Simulation summary

With r²SCAN+U, we obtain for orthorhombic Na2TiCl4 (space group Pbam, #55) a conduction-band effective mass along c of 11 mₑ.
Calculations on monoclinic SiP2O7 with r2SCAN yield a me* along b of 0.49 mₑ, an electron mass 7° off the c-axis of 0.54 mₑ and a me* at 7° from the (100) plane normal of 0.56 mₑ.
With r²SCAN+rVV10, we obtain for CHAgO2 (space group Pccn) a me* along b of 1.3 mₑ, a me* along a of 2.1 mₑ and a conduction-band effective mass along c of 3.3 mₑ.
Calculations on C15H6BrF4N (space group P-1) with r²SCAN+rVV10 yield an electron mass 12° off the c-axis of 0.98 mₑ, a me* at 15° from b of 7.4 mₑ and a me* at 9° from the (100) plane normal of 36 mₑ.
Calculations on monoclinic BSeF (space group P21/m, #11) with r²SCAN+rVV10 yield a me* along b of 0.16 mₑ, an electron m* at 3° relative to the a axis of 3.6 mₑ and a me* at 3° from the ab-plane normal of 16 mₑ.
With r2SCAN, we obtain for orthorhombic Na3B6O10Br (space group Pnma, #62) a conduction-band effective mass along c of 0.52 mₑ, a me* along b of 0.53 mₑ and a me* along a of 0.56 mₑ.
With r²SCAN+rVV10, we obtain for orthorhombic Sc2O2BrCl (space group Pmm2, #25) a me* along b of 0.81 mₑ and a me* along a of 2.7 mₑ.
With r²SCAN+rVV10, we obtain for CuP4S3Br (space group Cmce) a conduction-band effective mass along c of 1.2 mₑ, a me* along a of 1.4 mₑ and a me* along b of 3.5 mₑ.
Calculations on monoclinic Au(O2)Cl (space group C2/c, #15) with r²SCAN+rVV10 yield a conduction-band effective mass normal to the (001) plane of 0.88 mₑ, a me* along b of 3.0 mₑ and a me* along a of 4.4 mₑ.
With r²SCAN+rVV10, we obtain for rhombohedral HfS2 (space group R-3m, #166) an in-plane electron effective mass m*ab of 0.41 mₑ and a conduction-band effective mass along c of 0.83 mₑ.
Calculations on orthorhombic Cs2LiGeBr5 (space group Cmc21, #36) with r²SCAN+rVV10 yield a me* along a of 0.29 mₑ and a conduction-band effective mass along c of 2.7 mₑ.
Calculations on tetragonal Mg3Hg2Se5 (space group I-4m2, #119) with r²SCAN+rVV10 yield an in-plane electron effective mass m*ab of 0.15 mₑ and a conduction-band effective mass along c of 0.20 mₑ.
Calculations on triclinic C14H17FO4 (space group P-1, #2) with r²SCAN+rVV10 yield a me* at 20° from b of 2.7 mₑ and an electron effective mass at 21° from [1−10] of 5.0 mₑ.
Calculations on triclinic C9H11N3O2S (space group P-1, #2) with r²SCAN+rVV10 yield an electron effective mass at 22° from [111] of 1.9 mₑ, an electron effective mass at 33° from [10−1] of 9.6 mₑ and an effective electron mass at 22° to the b* axis of 45 mₑ.
With r²SCAN+rVV10, we obtain for trigonal Nb3SeI6Br (space group P3m1, #156) an in-plane electron effective mass m*ab of 2.2 mₑ and a conduction-band effective mass along c of 0.76 mₑ.
Calculations on monoclinic Tl2TbDyS4 (space group P2/m, #10) with r²SCAN+rVV10 yield a conduction-band effective mass normal to the (001) plane of 0.77 mₑ, a me* along a of 1.3 mₑ and a me* along b of 1.3 mₑ.
With r2SCAN, we obtain for titanite-type CaSi2O5 an electron effective mass at 8° from [10−1] of 0.42 mₑ and an effective mass of electrons in the plane perpendicular to that direction of 0.51 mₑ.
Calculations on RaTeO3 (space group P21/m) with r2SCAN yield an electron m* at 2° relative to the a axis of 1.6 mₑ, a me* along b of 1.7 mₑ and a me* at 2° from the ab-plane normal of 16 mₑ.
Calculations on monoclinic Rb3Rh2IrSe6 (space group C2/m, #12) with r2SCAN yield a me* along a of 0.31 mₑ, a me* along b of 0.33 mₑ and a conduction-band effective mass normal to the (001) plane of 0.60 mₑ.
Calculations on tetragonal NaErW2O8 (space group I-4, #82) with r2SCAN yield an in-plane electron effective mass m*ab of 1.7 mₑ.
Calculations on rhombohedral Li3Sc3HfSe8 (space group R-3m, #166) with r2SCAN yield an in-plane electron effective mass m*ab of 0.60 mₑ and a conduction-band effective mass along c of 1.1 mₑ.
Calculations on monoclinic LiLaO2 (space group P21/c, #14) with r2SCAN yield an electron m* at 5° relative to the a axis of 1.0 mₑ, a me* at 5° from the ab-plane normal of 2.8 mₑ and a me* along b of 8.0 mₑ.
Calculations on trigonal Pm2TeS2 (space group P-3m1, #164) with r²SCAN+rVV10 yield an in-plane electron effective mass m*ab of 0.49 mₑ and a conduction-band effective mass along c of 0.82 mₑ.
With r2SCAN, we obtain for orthorhombic NaEuGeO4 (space group Pnma, #62) a me* along b of 10 mₑ and a conduction-band effective mass along c of 32 mₑ.
With r2SCAN, we obtain for monoclinic Ag2TiV2S6 (space group C2/m, #12) a me* along b of 2.0 mₑ, a conduction-band effective mass along the bc-plane normal of 2.9 mₑ and a conduction-band effective mass along c of 5.7 mₑ.
Calculations on trigonal KLiSbCl6 (space group P-31c, #163) with r²SCAN+rVV10 yield an in-plane electron effective mass m*ab of 2.0 mₑ and a conduction-band effective mass along c of 4.2 mₑ.
Calculations on Rb4CeDy3S8 (space group R-3m) with r²SCAN+rVV10 yield an in-plane electron effective mass m*ab of 0.60 mₑ and a conduction-band effective mass along c of 0.74 mₑ.
With r2SCAN, we obtain for NaMoTeO6 (space group P-31c) an in-plane electron effective mass m*ab of 2.6 mₑ.
With r2SCAN, we obtain for tetragonal Li2BeGeO4 (space group I-4, #82) an in-plane electron effective mass m*ab of 0.57 mₑ and a conduction-band effective mass along c of 0.49 mₑ.
With r²SCAN+rVV10, we obtain for monoclinic InIrCl6 (space group C2, #5) an electron effective mass at 6° from [101] of 1.1 mₑ, a me* along b of 4.6 mₑ and an electron effective mass at 4° from [10−1] of 15 mₑ.
Calculations on orthorhombic LiPdGeO4 (space group Imma, #74) with r2SCAN yield a conduction-band effective mass along c of 0.83 mₑ, a me* along b of 0.87 mₑ and a me* along a of 1.2 mₑ.
With r²SCAN+rVV10, we obtain for tetragonal Rb5Br4Cl (space group I4/mmm, #139) an in-plane electron effective mass m*ab of 0.39 mₑ and a conduction-band effective mass along c of 0.40 mₑ.